Computed values

According to DD-PBE0 on HSE06 geometries, a Mn–Si defect pair (Mn_Ga–Si_Ga) in wurtzite GaN (charge 0, spin 5/2, about Cs symmetry, nucleus: Mn with 4 N at 2.07 to 2.13 Å, part of the defect and with the most spin) (remark: transition-metal guests' couplings missed their lab check; the orbital term is left out, and may be large) has an isotropic part of the manganese-55 hyperfine interaction of -103 MHz and a ⁵⁵Mn anisotropic hyperfine coupling b (A∥ = a + 2b) of -1.02 MHz.